Calculated properties

We ran r2SCAN+rVV10 on paired Si_Hf and V_O at the 180° DW on (100) in o-Hf0.5Zr0.5O2 (Pca2_1) (tetragonal mode reversed, polar layers unshifted, cations ordered in alternating (001) planes, net defect charge 0, positions (0, 0, 0) and (0.25, -0.25, 0.25) in the non-polar parent unit cell, O site with CN = 3, 51 Å² of wall per defect pair) and found that its shortest bond length of Si at its most favourable position at the domain wall is 1.68 angstrom, its q_Bader(Si) at the most stable domain-wall site is 1.98 e, its shortest bond length of Si in the energetically favored domain is 1.66 angstrom and its net Bader charge of Si in the lower-energy domain is 3.30 e.